[r2SCAN+rVV10] silicon diselenide (SiSe2) (P21/c): bulk modulus = 15 GPa
[r²SCAN] ordered Hf0.25Zr0.75 (P63/mmc): bulk modulus = 99 GPa
[r²SCAN] BaAgTe2 (P4/nmm): bulk modulus = 37 GPa
[r²SCAN] Dy2Rh3Si (R-3m): bulk modulus = 157 GPa
[r2SCAN+rVV10] LaInO (P4/nmm): bulk modulus = 60 GPa
[r2SCAN+rVV10] BiScSe (P4/nmm): bulk modulus = 55 GPa
[r²SCAN] Ag2ZnAl (Pmm2): bulk modulus = 101 GPa
[r²SCAN] PbPd2O4 (I41/a): bulk modulus = 127 GPa
[r2SCAN+U] ordered Ca3Fe2Zr2Sn0.25Si0.75O12 (I-4): bulk modulus = 124 GPa
[r2SCAN+rVV10] ordered Cd0.5Zn0.5Te0.5Se0.5 (R3m): bulk modulus = 50 GPa
[r²SCAN] YBrF2 (R-3m): bulk modulus = 33 GPa
[r²SCAN] Ca4MnO6 (R-3c): bulk modulus = 125 GPa
[r²SCAN] tetravanadium heptoxide (V4O7) (P-1): bulk modulus = 215 GPa
[r²SCAN] NbRe (Cmmm): bulk modulus = 278 GPa
[r2SCAN+rVV10] LaCuCdAs2 (P3m1): bulk modulus = 64 GPa
[r2SCAN+rVV10] BaSn2Bi (Cm): bulk modulus = 34 GPa